DFT results

compound & system & method & theoretical electronic band gap [eV] \\
\hline
mu-phase Ta$_{6}$Ni$_{7}$ (10-11) surface & film thickness 4.1 Å & DFT-r2SCAN & 0.00 \\